Simulation summary

At the rev-vdW-DF2 level, SiH$_{2}$N(CH$_{3}$)$_{2}$* → SiHN(CH$_{3}$)$_{2}$* + H* on the Si-terminated C54-TiSi$_{2}$(111) surface shows a length of the breaking Si-H bond in the transition state of 2.02 angstrom, a magnitude of the imaginary frequency at the transition state in the rigid-slab approximation of 640 cm-1, a net Bader charge of the adsorbate at the transition state of -0.60 e and a zero-point energy contribution to the forward activation barrier of -0.10 eV.

At the harmonic transition-state theory on optB88-vdW//rev-vdW-DF2 level, the elementary step RhCl(PF3)2* → RhCl(PF3)* + PF3* over Rh(111) in the presence of 5.1 preadsorbed C2H5 species per nm² (surface cell area 1.57 nm²) (remark: the same calculation in rev-vdW-DF2 missed its lab check on clean surfaces' barriers; may be too fast, as any rise to the separated fragments isn't counted) shows a log10 of the forward rate coefficient in s⁻¹ at 200 °C of 10.1, a log10 of the forward rate coefficient in s⁻¹ at 300 °C of 10.5, a log10 of the forward rate coefficient in s⁻¹ at 400 °C of 10.8 and a log10 of the reactive uptake coefficient at 300 °C, excluding site blocking by the layer of 0.0.

According to r²SCAN with semicore states, an O atom (bonded to 2 In and 1 Ga at 1.86 to 2.14 Å) in InGaZnO$_{4}$ (amorphous, low density, 4.75 g/cm³) (defect-free, quenched sample 7) (remark: such values missed their lab check; a learned potential made the glass) has a ¹⁷O quadrupolar coupling constant C_Q of 4.60 MHz.

According to DD-RSH-CAM, an Ag$_{Sn}$ center in inverse spinel zinc orthostannate in P4$_{1}$22 (remark: less sure for a partly filled d or f shell; the host's gap may be too wide) has a (+/0) defect level above the top of the valence band of 1.72 eV, a (+/0) defect level below the bottom of the conduction band of 3.05 eV, a (0/-) defect level above the top of the valence band of 2.24 eV, a (0/-) defect level below the bottom of the conduction band of 2.54 eV, a (-/2-) defect level above the top of the valence band of 3.56 eV and a (-/2-) defect level below the bottom of the conduction band of 1.22 eV.

According to rev-vdW-DF2, a 2-atom Mo cluster adsorbed on F-passivated Si(100)-2×1, one F bonded to every dimer atom (lowest form found, including any reaction with the surface) (remark: the same calculation in r2SCAN+rVV10 missed its lab check; an atom lies within the surface; includes the cost of raising sunken adatoms to the surface; it reacts with the surface, and a lower structure may well be missing) has a binding energy per atom relative to isolated adatoms (positive = bound) of 0.81 eV.

According to B2GP-PLYP-D3(BJ)//ωB97X-D3(BJ), the gas-phase dissociative electron attachment e⁻ + TeH(OSiMe3) → Te(OSiMe3)⁻ + H (remark: not checked against measurements) has a 0 K thermochemical threshold energy of 0.54 eV.

According to PBE0-D3(BJ)//ωB97X-D3(BJ), gaseous GeBr4 (name: germanium tetrabromide) (remark: not checked against measurements) has an adiabatic ionization potential of 10.11 eV, an EA_vert of 1.40 eV, an EA (adiabatic) of 2.33 eV and a VDE (anion) of 3.40 eV.

At the DFT-r2SCAN level, As on O's site in rutile GeO2 in P42/mnm shows a Bader charge of the As atom in charge state +5 of 1.81 e, a Bader charge of the As atom in charge state +3 of 1.01 e, a Bader charge of the As atom in charge state +1 of 0.25 e, a Bader charge of the As atom in charge state 0 of -0.17 e and a Bader charge of the As atom in charge state -1 of -0.24 e.

According to ωB97M-V//ωB97X-D3(BJ), the gas-phase oxidative addition Ru(C2H5)Cp(CO) + CH3OH → RuH(C2H5)(CH3O)Cp(CO) (remark: this method missed its lab check on transition metals' reaction enthalpies; a species has a lower, rearranged form) has a H(products) − H(reactants) at 298 K of 61.9 kJ/mol, a Gibbs free energy of the products relative to the reactants at 100 °C and 1 bar of 127.1 kJ/mol, a Gibbs free energy of the products relative to the reactants at 200 °C and 1 bar of 144.7 kJ/mol, a Gibbs free energy of the products relative to the reactants at 300 °C and 1 bar of 162.2 kJ/mol and a Gibbs free energy of the products relative to the reactants at 400 °C and 1 bar of 179.4 kJ/mol.

According to B2GP-PLYP-D3(BJ)//ωB97X-D3(BJ), gaseous Mo(tBu)Cl5 (name: (tert-butyl)pentachloromolybdenum) (remark: not checked against measurements; lacks the spin-orbit correction; the neutral has a lower form) has an adiabatic EA (anion rearranges during geometry optimization) of 3.47 eV.

According to optB88-vdW//rev-vdW-DF2, the AlCl adsorbate on the Al/Co-terminated CoAl(110) facet (remark: the same calculation in rev-vdW-DF2 missed its lab check on binding energies) has a harmonic Gibbs free energy of adsorption at 10 Pa and 200 °C of -1.73 eV, a harmonic Gibbs free energy of adsorption at 10 Pa and 300 °C of -1.50 eV and a harmonic Gibbs free energy of adsorption at 10 Pa and 400 °C of -1.27 eV.

At the DFT-HSE06 level, intermetallic Y$_{6}$Pt$_{13}$Ga$_{4}$ in Im$\bar{3}$m (r2SCAN structure) shows a G/A (ballistic) across (001) of 0.234 ×10¹⁵ S/m², a G/A (ballistic) across (110) of 0.238 ×10¹⁵ S/m² and a G/A (ballistic) across (111) of 0.241 ×10¹⁵ S/m².

According to rev-vdW-DF2, an ordered monolayer of the alkyne C10H18 (R-C≡CH → RCC* + ½ H2, R = octyl) on bare Cu(111) (4.55 molecules per nm², 1 per cell) (remark: not checked against measurements) has a reaction energy per molecule relative to the uncoated surface and gas-phase molecules (negative = favorable) of -1.27 eV, an area-normalised energy of reaction between the uncoated substrate and the vapour (negative when exothermic) of -5.8 eV/nm² and a work function of the surface without the monolayer of 5.07 eV.

At the DFT-r2SCAN level, the pair of substitutional Ti on the Al site and off-centre substitutional C on the Ni site in nickel monoaluminide in Pm$\bar{3}$m (CsCl type structure, 108-site supercell) shows a d(Ti–C) in the lowest-energy structure found of 1.96 angstrom.

At the harmonic transition-state theory on rev-vdW-DF2 level, the surface reaction COH_ads → OH_ads + C$_{ads}$ at the Co/Si-terminated (110) surface of CoSi$_{2}$ (remark: this method missed its lab check on barriers; the surface itself rearranges) shows a log10 of the forward rate coefficient in s⁻¹ at 200 °C of 1.1, a log10 of the forward rate coefficient in s⁻¹ at 300 °C of 3.1, a log10 of the forward rate coefficient in s⁻¹ at 400 °C of 4.5 and a log10 k$_{b}$ (s⁻¹ per site, unit coverages) at 300 °C of -4.0.

According to HSE06-D3(BJ)//r²SCAN+rVV10, the reaction O-H* + Ru(EtCp)2 → O-Ru(EtCp)* + EtCpH (Ru(EtCp)2 = bis(ethylcyclopentadienyl)ruthenium) at a full inhibitor layer of 3-hexyne (bound by hexyne + H* → C6H11*; 2.5 per nm²), less one molecule per cell, on a-HfO$_{2}$ with an OH site density of 6.7 sites/nm² (1.19 nm² cell) (remark: not checked against measurements; from a constrained structure, not a true saddle; one patch of a glass that a learned potential made) has a transition-state energy relative to the separated reactants of 1.56 eV and an inhibitor-induced shift in transition-state energy (inhibited minus uninhibited surface, each at its best site) of 0.84 eV.

According to r²SCAN ΔSCF on r²SCAN+rVV10 geometries, a C atom (in C2H6NSi; bonded to 3 H and N; one of 2 alike) of reacted SiH3(NMe2) (split into C2H6NSi (on Ru) and 3 × H (on Ru)) on uncovered (0001) face of ruthenium (coverage 0.99 per nm²) (remark: its lab check passed, but had no case like this; other products may be lower; the hole is probably overscreened in this small cell; a charge-transfer final state, so the main line may lie higher) has a C 1s binding energy (referenced to the Fermi level, calibrated to one measured line) of 285.79 eV.

At the DFT (LDA) level, lutetium-doped Ga$_{0.75}$Sc$_{0.25}$N, hexagonal BN-like polymorph with planarity enforced, 2.08% cation-site doping (stress-free, one quasi-random Ga35Sc12LuN48 cell) (remark: not checked against measurements) shows a total energy difference with respect to the wurtzite phase of 239.3 meV per formula unit.

At the DFT-PBEsol level, the band of the bend of OH bonded to Si (mixed with the Si-O stretch of OH bonded to Si; motion of the slab's own bonds; the higher in wavenumber of 2 such; one mode per cell) at the reacting site before the step O-H* + SiPh(OMe)3 → O-SiPh(OMe)2* + MeOH on a-SiO$_{2}$ terminated by OH at an areal density of 4.1 nm⁻² (1.5 nm² cell) (remark: such values missed their lab check in r2SCAN+rVV10; one small patch, and a learned potential made the glass; less sure, as it couples to atoms that were held) shows a harmonic vibrational frequency of 852 cm-1.

According to HSE06 + Boltzmann transport with a constant relaxation time, LaPdSn in Pnma (r2SCAN structure, axes b < a < c) (remark: the same calculation in r2SCAN missed its lab check on Hall coefficients for a constant mean free path) has a normal Hall coefficient at 295 K (low field along a, negative for n-type conduction) of 5.45 ×10⁻¹⁰ m³/C, a low-field Hall coefficient R$_{0}$ for H ∥ b at T = 295 K of 0.009 ×10⁻¹⁰ m³/C, an initial slope dρ_H/dB of the ordinary Hall resistivity at 295 K for B ∥ c (negative if electron-like) of 7.22 ×10⁻¹⁰ m³/C and a directionally averaged low-field Hall coefficient R$_{0}$ at T = 295 K of 4.22 ×10⁻¹⁰ m³/C.

According to RPBE//rev-vdW-DF2, CCHCHCHCHC adsorbed on Ru/Si-terminated CsCl-type RuSi(110) (remark: the same calculation in rev-vdW-DF2 missed its lab check) has a ΔE$_{form}$ (ref. CH$_{4}$(g) and H$_{2}$(g)) of 9.63 eV.

At the rev-vdW-DF2 on r²SCAN+rVV10 geometries level, one HF molecule in Si$_{28}$B$_{6}$P$_{4}$O$_{75}$ model of BPSG with three B and two P for every 14 Si (at one cell's bottleneck, in a ring of 6 Si, 1 B and 7 O atoms, centred 1.99 Å from the nearest atom of the undisturbed glass, closest contact H to O 1.60 Å) (remark: not checked against measurements; the glass is a bond-switching model; for the intact gas, which may also react with the glass) shows a bottleneck energy of the easiest permeation path through the glass, relative to the permeant in vacuum of 0.43 eV and a diffusion barrier (highest point on the lowest-barrier path through the glass, relative to the lowest-energy site) of 0.77 eV.

At the r²SCAN+rVV10 level, polar orthorhombic (Pca21) ZrO$_{2}$ with Ti on 6.25% of the cation sites ((001) film at +3% biaxial strain, one quasi-random Zr30Ti2O64 cell, single domain, axis 1 the long one and 3 along the polarization as counted from fluorite) (remark: not checked against measurements) shows a clamped-film piezoelectric coefficient d$_{33}$,f along the film normal of -11.01 pm/V.

At the HISS level, a N$_{i}$ center in wurtzite zinc(II) oxide (net spin 2 μB at charge +1 and 1 μB at charge 0) (remark: such values missed their lab check) shows a Franck–Condon shift d$_{FC}$ in charge state +1, from the geometry of charge state 0 of 1.25 eV, an electron–phonon coupling strength (Huang–Rhys factor) in charge state +1, from the geometry of charge state 0 of 32, an effective vibrational quantum ħΩ at charge +1 along the generalized coordinate Q between charge states +1 and 0 of 36 meV, a Franck–Condon shift d$_{FC}$ in charge state 0, from the geometry of charge state +1 of 1.38 eV, an electron–phonon coupling strength (Huang–Rhys factor) in charge state 0, from the geometry of charge state +1 of 33 and an effective vibrational quantum ħΩ at charge 0 along the generalized coordinate Q between charge states +1 and 0 of 39 meV.